Computed values

orthorhombic InTi3N3 in No. 59 was studied in r2SCAN, where its cell volume per atom equals 12.2 Å3/atom.